Simulation summary

Task: estimate the r2SCAN result for SrAu2O4 [I41/a].
Answer: calculated widest DOS gap near the Fermi level EF 1.878 eV and calculated E_LUMO − E_HOMO 1.878 eV

Task: estimate the PBEsol result for the (110) facet of VNbO4 [I41md] (film thickness 7.0 Å).
Answer: specific surface energy 1.02 J m⁻²

Q: What does PBE give for the (11-20) facet of SnGe5 [P3m1] (6.3 Å thick hydrogen-passivated film)?
A: The calculated smallest direct gap is 1.294 eV.

Task: estimate the PBE result for a (100) film of Mg3ZnO4 (about 8 Å thick, with Cu for the outermost Mg).
Answer: average DOS within approximately ±0.2 eV of the Fermi level 0.374 states/eV per atom, electron spin polarization in an energy window around EF -11.45 % and largest on-site spin moment 0.120 Bohr magnetons

Q: What does WC give for the (110) facet of zinc blende boron phosphide [F-43m] (film thickness 6.4 Å) (remark: doubtful: it includes the strain energy of another functional's geometry)?
A: The specific surface energy is 2.13 J m⁻².

Q: What does r2SCAN give for the (010) facet of BaSnS2 [P21/c] (film thickness 6.2 Å)?
A: The specific surface energy is 0.24 J m⁻².

Task: estimate the PBE+D3(BJ) result for ordered In0.5Ga0.5Se [P63mc].
Answer: bulk elastic modulus 29 GPa

Task: estimate the PBEsol result for hcp cobalt (remark: doubtful).
Answer: Fermi-surface average of vF 3.478 10⁵ m/s

Q: What does PET-OMAD-S (machine-learned potential) give for the (0001) surface of beta-Ge3N4 [P63/m] (6.2 Å film)?
A: The specific surface energy is 2.03 J m⁻².

Task: estimate the r2SCAN result for palladium-site platinum (11-fold site) in Pd5CdSe [P4/mmm] (doped with 20% platinum).
Answer: average DOS within approximately ±0.4 eV of the Fermi level 0.329 states/eV per atom

Task: estimate the r²SCAN+D3(BJ) result for the (100) facet of SrAuSi3 [I4mm] (film thickness 8.8 Å).
Answer: work function φ 3.73 eV

Q: What does PBE give for SnGeW2O10 [Pm]?
A: The average distance between Sn and its 5 nearest neighbours is 2.040 Å and the average distance between Ge and its 5 nearest neighbours is 1.865 Å.

Q: What does PBE+D3(BJ) give for WMo2VSO7 [Cm]?
A: The average volume per atom is 12.2 Å3/atom.

Task: estimate the LDA result for a nanosheet of TiSSe [P3m1] (2-layer-thick film).
Answer: average DOS within approximately ±0.2 eV of the Fermi level 0.256 states/eV per atom

Task: estimate the LDA result for Ca2TiRuO6 [P4/mmm].
Answer: ρ 4.898 g/cc, mean nearest-neighbor separation 2.048 Å, lattice parameter along the a axis 5.415 Å, cell parameter along the c axis 3.758 Å and average distance between Ca and its 12 nearest neighbours 2.691 Å

Task: estimate the PBEsol result for Cu6AlBi [P-6m2].
Answer: average volume per atom 13.8 Å3/atom

Q: What does PBEsol give for neutral gallium on the arsenic site in Ga3P2As [Imm2] (30-atom simulation cell) (remark: doubtful)?
A: The total magnetic moment per cell is 0.244 Bohr magnetons and the largest on-site spin moment is 0.036 Bohr magnetons.

Task: estimate the r2SCAN result for a nanosheet of MoPI [P63mc] (4-layer-thick film) (remark: doubtful).
Answer: work function φ 3.37 eV

Task: estimate the PBE result for Zn substituting for Na in NaFeO2 [C2/m] (1 in 8) (remark: doubtful: the moment doesn't fit the electron count, so bands are partly filled on this k-mesh).
Answer: total magnetic moment per cell 0.689 Bohr magnetons and largest on-site spin moment 3.798 Bohr magnetons

Task: estimate the PBEsol result for neutral sulfur on the tin site in Cu2ZnSnS4 (CZTS) [I-4] (supercell size: 32 atoms, reference: pure elements).
Answer: ΔEf 2.91 eV

Q: What does AM05 give for the (0001) surface of In2O3 [P3121] (4.9 Å film)?
A: The IP is 6.47 eV.
In experiments on In2O3 (Ia-3), the ionisation energy is 8.15 eV.

Q: What does r2SCAN give for a (11-20)-oriented slab of HfSiC2 (thickness: approx. 10 Å, indexing: ordered cell, substitution: Ti for outermost Hf)?
A: The IP is 4.16 eV.

Q: What does PBE give for neutral gallium on the arsenic site in CuAu-I ordered In0.5Ga0.5As (referenced to the elemental phases, 32 atoms per supercell, biaxial ε∥ = +1.5% in (001))?
A: The ΔEf is 1.81 eV.

Q: What does PBEsol give for a neutral native arsenic interstitial in Ga5AlP3As3 [Pm] (supercell size: 24 atoms, reference: pure elements)?
A: The ΔEf is 3.30 eV.